Calculated properties

* KNbO3 [P4mm], S at the O position (S_O) (next to 2 Nb), sublattice concentration 1/24: GGA-PBEsol substitution energy 4.1 eV
* Co2ZrSi2 [I4/mmm], Mg at the Co position (Mg_Co), sublattice concentration 1/10: HSE mean density of states in a window of roughly ±0.4 eV centred on EF 0.326 states/eV per atom
* BaCoTe2O8 [C2/m], (100) surface, film 4.2 angstroms in thickness: r2SCAN+rVV10 VBM depth below vacuum 6.4 eV
* CaYIr2Ga [Imm2], (010) surface, film 8.6 angstroms in thickness: r2SCAN+D3(BJ) (remark: doubtful) mean density of states in a window of roughly ±0.2 eV centred on EF 0.469 states/eV per atom